Computed values

DFT (PBEsol) gives InGaN₂ (R3̄m) (+1% [0001] uniaxial strain) a mean strain normal to the load axis of -0.209 %.

DFT (PBEsol) predicts that anti-CdI2-type disilver monofluoride (+1% [11̄00] uniaxial strain) has a mean strain normal to the load axis of -0.326 %.

DFT (PBEsol) predicts that Cd₂SSe (P4̄m2) (-1% [001] uniaxial strain) has a mean strain normal to the load axis of 0.419 %.

DFT (PBEsol) gives wurtzite indium mononitride (P6₃mc) (-0.5% [0001] uniaxial strain) a mean strain normal to the load axis of 0.143 %.